crystal, space group, functional, result
monoclinic Au2ZnGeS2Se2, C2, DFT-PBEsol, bulk modulus B 23 GPa
rhombohedral ZnFr4P2, R-3m, DFT-HSE06, formation energy per atom -0.34 eV/atom